Calculated properties

compound & functional & result \\
\hline
rhombohedral NdAlO3 (01-12)/rhombohedral Bi2GeTe4 (0001) & r2SCAN+rVV10 & smallest cross-interface atomic separation 2.04 Å \\
hexagonal WN (0001)/orthorhombic perovskite NaMgF3 (001) & r2SCAN+rVV10 & smallest cross-interface atomic separation 2.12 Å; interfacial dipole shift 1.81 eV \\
P63/mmc Ti2AlC(0001) on I41/amd SrCu2O2(100) & r2SCAN+rVV10 & smallest cross-interface atomic separation 1.98 Å; interfacial dipole shift 2.17 eV \\
413 MAX phase AlTi4N3 (0001)/orthorhombic YF3 (010) & r2SCAN+rVV10 & smallest cross-interface atomic separation 2.06 Å; interfacial dipole shift 1.41 eV \\